Computed values

r2SCAN on HSE06 geometries predicts that Hf-site Sr (SrHf) in monoclinic hafnium(IV) oxide (charge -1, spin 1/2, about C1 symmetry, nucleus: Sr with 7 O at 2.28 to 2.48 Å, part of the defect, 2.38 Å from the atom with the most spin) (remark: this charge is never the stable one; the isotropic part lacks core polarization) has an a_iso(⁸⁷Sr) of -21.8 MHz and an axial hyperfine constant b(⁸⁷Sr) (with A∥ = a + 2b) of -5.82 MHz.